First-principles data

We ran r2SCAN+rVV10 on the reaction C6H15OSi* + H* → C6H16OSi at a full inhibitor layer of (tert-butyl)(dimethylamino)dimethylsilane (bound by SiMe2(tBu)(NMe2) + H* → SiC6H15* + C2H7N; 2.1 per nm²) on amorphous SiO2 with 4.1 OH per nm² (1.45 nm² cell) (remark: one patch of a glass that a learned potential made; the slab has a lower form) and found that its interatomic distance across the newly formed O–Si bond in the relaxed product is 1.65 Å.